DFT results

initially bare Cu(100), after adsorbing 15.8 O per nm², 1.01 nm² cell / r2SCAN+rVV10 (remark: a rebuilt layer, which a real surface needn't reach; from a provisional projection; r2SCAN+rVV10's magnetism here may be an artefact) / mean ICOHP of the intact back bonds to Cu before the modification (lifted surface Cu bonded to 2 O of the added atoms) -1.09 eV / mean ICOHP of the intact back bonds to Cu after the modification (lifted surface Cu bonded to 2 O of the added atoms) -0.45 eV